Calculated properties

At the MACE-MPA-0 (machine-learned potential) level, Ca2ScAgS4 [P2/m] shows a mean atomic volume of 21.3 Å3/atom.
At the LDA level, Ba3CaHf2O8 [P-3m1] (remark: doubtful) shows a harmonic average of the effective mass of holes over crystal directions of 1.711 m₀.
At the LDA level, CuY2PSe2 [I-4m2] shows a mean atomic volume of 26.5 Å3/atom.
At the r2SCAN level, Ta2Pd2GeSi [Pmc2_1] shows a bulk modulus B0 of 206 GPa.
According to r2SCAN+rVV10+SOC, gallium oxybromide (GaOBr) [Pmmn] has an electron effective mass m* of 0.28 m₀.
According to MS-PBEl, Mg3As2O8 [Cmce] has a calculated minimum direct energy gap of 3.707 eV.
According to PET-OMat-S (machine-learned potential), LuMnRh2 [Pmmm] has a bulk modulus B0 of 133 GPa.
At the SevenNet-l3i5 (machine-learned potential) level, La3Pd2 [I4/mmm] (remark: doubtful: it relaxed to a cell whose proportions differ from the given one's by over 8%; without LO-TO splitting) shows a highest-frequency Γ mode without LO–TO splitting of 104 cm-1.
According to RPA@r2SCAN, TaCo2B4 [Immm] has an enthalpy of formation of -0.45 eV per atom.
According to PET-OMAD-S (machine-learned potential), Au4Cu3In [I4/mmm] has a lowest zone-centre optic mode frequency (negative when imaginary) of 61.78 cm-1.
At the LDA level, SrWF6 [Fm-3m] (started as Fm-3m) shows a mean atomic volume of 19.9 Å3/atom.
At the PET-OMat-S (machine-learned potential) level, Sr2Rh2Pt [Immm] shows a bulk modulus B0 of 79 GPa.
At the AM05 level, Ni2Cu3 [Immm] shows a net magnetization of 0.03 μB per atom.
According to HSE06, SrPtH4 [Immm] (+3.38% shear, axes [001] and [100]) has an average nearest-neighbor distance of 1.811 Å, a minimum distance from Sr to its nearest neighbors of 2.682 Å and a distance from strontium to the furthest atom in its first coordination sphere of 2.778 Å.
At the PBEsol level, BaMnAlIn2 [P4/mmm] shows an enthalpy of formation of -0.15 eV per atom.
According to MVS, CrPd5Te [P4/mmm] has a calculated band gap Eg of 0.00 eV.
At the PBEsol+DMFT level, ZrRuMnAl [F-43m] (+1.6% strain along the [001] axis, no transverse cell relaxation) shows a calculated band gap Eg of 0.00 eV.
At the HSE06 level, CdCrSi4O10 [P4/ncc] shows an electron effective mass m* of 0.53 m₀.
At the SG4 level, Ba6ZrO8 [Fm-3m] (+2.25% shear, axes [110] and [001]) shows a calculated band gap Eg of 2.68 eV.
At the PBEsol level, AgCuZnSiTe4 [I-4] shows an enthalpy of formation of -0.12 eV per atom.
According to SG4, ScAg5 [C2/m] (remark: doubtful: it includes the strain energy of another functional's geometry) has an enthalpy of formation of -0.11 eV per atom.
According to LDA, Si3GeO8 [I-42m] (remark: doubtful: it includes the strain energy of another functional's geometry) has an enthalpy of formation of -2.56 eV per atom.
At the r2SCAN level, MgPb4SSe4 [I4/m] shows an electron effective mass m* of 0.22 m₀.
At the r2SCAN+rVV10 level, NiTa2Se6 [C2/m] (at 1.5 GPa) shows a D(E) averaged from about 0.2 eV below to about 0.2 eV above EF of 0.163 states/eV per atom.